formula  case  method  remark  dissociation energy at 0 K [eV]
gas-phase dissociation iBu⁻ → iPr + CH2⁻  parent molecule: isobutyl radical  ωB97M-V//ωB97X-D3(BJ)  not checked against measurements  3.50